| formula | system | method | remark | share of the conduction band edge on Br [%] | spin splitting of the conduction band edge (minority minus majority) [eV] |
|---|---|---|---|---|---|
| Br-doped 2H-MoTe2 (P63/mmc) with 2.08% of Te sites substituted (5.4×10²⁰ cm⁻³) | bulk layered crystal, periodic neutral dopants, undoped r2SCAN+rVV10 lattice, site symmetry m, no SOC | r2SCAN on r2SCAN+rVV10 geometries | not checked against measurements; another form is close in energy, and other methods may prefer it | 0.8 | 0.028 |